First-principles data

glassy InGaZnO4, Ga atom (bonded to 5 O; 3.41 Å from the defect) at interstitial H (charge -1; as H on metal; nearest metals Zn at 1.6 Å, Zn at 1.8 Å, In at 2.7 Å, In at 2.7 Å and Zn at 3.2 Å) | HSE06 on r2SCAN geometries (remark: such values missed their lab check; a learned potential made the glass; usually not the lowest form at this charge; includes a lasting rearrangement of the glass; the sign means little, as η is near 1) | quadrupole coupling C_Q of ⁷¹Ga -8.5 MHz
In-Ga-Zn oxide (amorphous, 4:2:3 metal atomic ratio), Ga atom (neighbours O at 1.79, 1.81, 1.87 and 1.88 Å; nearest metal Ga at 2.94 Å; 2.78 Å from the defect) at interstitial H (charge +1; as a hydroxyl; nearest metals Zn at 2.5 Å, Zn at 2.5 Å, In at 2.5 Å, Ga at 2.8 Å and Ga at 2.8 Å) | LAK on r2SCAN geometries (remark: such values missed their lab check; a learned potential made the glass) | quadrupole coupling C_Q of ⁷¹Ga -21.5 MHz | field-gradient asymmetry η 0.84